Crystal & Method & Remark & Result \\
\hline
R-3m AgScO2(01-12) on R-3m KLaTe2(01-12) & r2SCAN+rVV10 & - & work of separation (WoS) 0.72 J m⁻²; shortest nearest-neighbour distance across the interface 2.18 Å; dipole-induced potential shift at the interface -1.20 eV \\
NiAs(101̄0)/Si₂CN₄(100) stack & r2SCAN+rVV10 & this method failed a lab check: work of separation & work of separation (WoS) 0.75 J m⁻² \\
Ir(001) on PbWO4(101) (scheelite structure) & r2SCAN+rVV10 & this method failed a lab check: a work of adhesion's change between two substrates & interfacial cleavage energy 0.92 J m⁻²; effective work of adhesion min(W_sep, 2γ_metal) 0.92 J m⁻²; Young's contact angle 138 degrees \\
WSe₂(0001)/AlSb(111)B stack & r2SCAN+rVV10 & - & work of separation (WoS) 0.39 J m⁻²; shortest nearest-neighbour distance across the interface 2.53 Å; dipole-induced potential shift at the interface -0.54 eV \\
Fd-3m LaRu2(111) on Fm-3m Pd(111) & r2SCAN+rVV10 & - & work of separation (WoS) 3.40 J m⁻²; shortest nearest-neighbour distance across the interface 2.51 Å; work function difference (LaRu₂ minus Pd) -2.46 eV \\
ScAl₃N₄(010) [wurtzite (11-20)]/ZnGeN₂(010) stack & r2SCAN+rVV10 & - & work of separation (WoS) 4.22 J m⁻²; shortest nearest-neighbour distance across the interface 1.86 Å; dipole-induced potential shift at the interface -1.65 eV \\
Ir(111) on Pd2Si(10−11) (Fe2P structure) & r2SCAN+rVV10 & - & interfacial cleavage energy 3.40 J m⁻²; effective work of adhesion min(W_sep, 2γ_metal) 3.40 J m⁻²; Young's contact angle 80 degrees; interfacial distance 1.73 Å \\
LiZn(100)/InSb(100) stack & r2SCAN+rVV10 & this method failed a lab check: work of separation & work of separation (WoS) 1.57 J m⁻² \\
HfH₂(101)/Bi(0001) stack & r2SCAN+rVV10 & - & work of separation (WoS) 0.80 J m⁻²; shortest nearest-neighbour distance across the interface 2.65 Å; work function difference (HfH₂ minus Bi) -0.40 eV \\
Tl(0001)/Al₂O₃(0001) (corundum structure) interface & r2SCAN+rVV10 & this method failed a lab check: a work of adhesion's change between two substrates & interfacial cleavage energy 0.62 J m⁻²; effective work of adhesion min(W_sep, 2γ_metal) 0.62 J m⁻²; Young's contact angle 71 degrees \\
ZrS₂(0001)/Bi₂GeTe₄(0001) stack & r2SCAN+rVV10 & - & work of separation (WoS) 0.24 J m⁻²; shortest nearest-neighbour distance across the interface 3.53 Å; dipole-induced potential shift at the interface 0.27 eV \\
P42/mnm MoO2(101) on Cmcm Ta3N5(110) & r2SCAN+rVV10 & this method failed a lab check: work of separation & work of separation (WoS) 1.84 J m⁻² \\
R-3m SrCN2(01-12) on Ia-3 La2O3(110) & r2SCAN+rVV10 & - & work of separation (WoS) 1.25 J m⁻²; shortest nearest-neighbour distance across the interface 2.48 Å; dipole-induced potential shift at the interface 1.06 eV \\
Im-3m Ta(110) on R32 Ga7Te10(01-12) & r2SCAN+rVV10 & this method failed a lab check: work of separation & work of separation (WoS) 2.69 J m⁻² \\
Ir₂Si(010)/Pd₃B(001) stack & r2SCAN+rVV10 & - & work of separation (WoS) 3.75 J m⁻²; shortest nearest-neighbour distance across the interface 2.04 Å; work function difference (Ir₂Si minus Pd₃B) 0.23 eV \\
MoSe₂(0001)/hexagonal MoS₂(0001) stack & r2SCAN+rVV10 & - & work of separation (WoS) 0.39 J m⁻²; shortest nearest-neighbour distance across the interface 3.62 Å; dipole-induced potential shift at the interface -0.05 eV \\